Calculated properties

[r2SCAN+rVV10] AlP(110) [F-43m] with a CaF2(110) [Fm-3m] overlayer: work of separation W_sep = 1.26 J m⁻², shortest nearest-neighbour distance across the interface = 1.82 angstrom, interface dipole = -3.14 eV
[r2SCAN+rVV10 with HSE06 band edges] CdS(10-10) [P6_3mc]/SrWO4(101) [I4_1/a] heterojunction: valence-band offset (film minus the substrate) = 1.79 eV, conduction-band offset (film minus the substrate) = -1.97 eV
[DFT (r2SCAN)] hexagonal Ta2TiGeC2 in P6_3/mmc: shear modulus = 108 GPa, Young modulus = 280 GPa
[r2SCAN+rVV10 with HSE06 band edges] LaYO3(100) [Pnma]/Ba2ZrO4(001) [I4/mmm] heterojunction: valence-band offset (film minus the substrate) = -0.166 eV, conduction-band offset (film minus the substrate) = 1.58 eV